Simulation summary

compound & space group & functional & result \\
\hline
HgBeS2 & Cm & r²SCAN & enthalpy of formation -0.65 eV per atom \\
rubidium bismuth cadmium oxide (Rb3BiCd2O6) & C2/m & r²SCAN & conduction-band density-of-states effective mass 0.38 m_0; CB effective density of states at 300 K 6e+18 cm^-3; energy difference between the first and second conduction bands 3.08 eV; mh 3.6 m_0; hole density-of-states effective mass 7.0 m_0; effective density of states in the valence band at 300 K 4.7e+20 cm^-3 \\
TbZn2 intermetallic & Imma & r²SCAN & Drude plasma energy ħΩ_p 4.16 eV; rms band velocity at the Fermi level 4.81 ×10⁵ m/s; figure of merit ρ0λ 14.5 ×10⁻¹⁶ Ω m²; lowest Drude plasma frequency 3.73 eV; maximum Drude plasma frequency 4.72 eV; product of bulk resistivity and mean free path (ρ0λ) along the optimal axis 12.7 ×10⁻¹⁶ Ω m² \\
Nb2Ru3Ir3 & Pmmm & r²SCAN & R(450 nm) 68 %; R(550 nm) 60 %; R(633 nm) 59 %; R(650 nm) 59 % \\
LaCaTeSe & R3m & r²SCAN+rVV10 & interband imaginary permittivity ε″ at 3 eV 3.2; interband imaginary permittivity ε″ at 5 eV 7.4 \\
LaMgZnIn2 intermetallic & I-4m2 & r²SCAN & PDOS(EF) of lanthanum 5d orbitals per eV per atom of La 0.59; PDOS(EF) of lanthanum 4f orbitals per eV per atom of La 0.066; PDOS(EF) of zinc 3d orbitals per eV per atom of Zn 0.006; PDOS(EF) of indium 5s orbitals per eV per atom of In 0.016; PDOS(EF) of indium 5p orbitals per eV per atom of In 0.28 \\
Zn5Te4Se & P3m1 & r²SCAN shifted to the HSE06 gap + SOC & long-wavelength refractive index 2.67; high-frequency dielectric constant ε∞ 7.14; refractive index n (λ = 589 nm) 2.90; zero-frequency electronic birefringence Δn(0) 0.041; Δn at 589 nm 0.046; lowest photon energy with direct absorption coefficient α_dir ≥ 1 μm⁻¹ 1.73 eV \\
CrMgTeO6 & P-31c & r²SCAN & O quadrupolar coupling constant CQ (absolute value) 7.14 MHz; frequency of the uppermost O NQR line 2.09 MHz \\